## BaPbHf2O6 (P4/mmm), -2.4% biaxial strain in the (001) plane
vdW-DF results
mean electron mass: 0.64 electron masses

## NaBiRu2O6 (P4/mmm)
r2SCAN results
calculated band gap: 0.00 eV